monoclinic hafnia [P2$_1$/c, no. 14], (S$_{\mathrm{O}}$–Ta$_{\mathrm{Hf}}$) defect complex, charge 0, spin 1/2, on the O site with 3 Hf at a mean 2.08 Å, about C1 symmetry, nucleus: Ta with 6 O at 2.08 to 2.21 Å and 1 S at 2.32 Å, part of the defect and with the most spin | HSE06 | Voronoi atomic spin population ρ 0.666 electrons | site-projected net spin of s character (PAW sphere) 0.085 electrons | site-projected net spin of p character (PAW sphere) 0.002 electrons | atomic d spin population ρ$_d$ (PAW sphere) 0.647 electrons